Computed values

Mo diffusion along the (21-31) twin boundary in hcp Ru; PBEsol (remark: the same calculation in r2SCAN missed its lab check); activation energy for migration of the Mo–vacancy pair on Ru sites along [1̄21̄3̄] 2.03 eV; migration barrier of the pair of substitutional Mo and a vacancy on Ru sites (in the plane, perpendicular to [-12-1-3]) 2.15 eV; Em of the Mo interstitial/interstitialcy along [1̄21̄3̄] 1.43 eV; migration barrier of the Mo interstitial or interstitialcy (in the plane, perpendicular to [-12-1-3]) 1.95 eV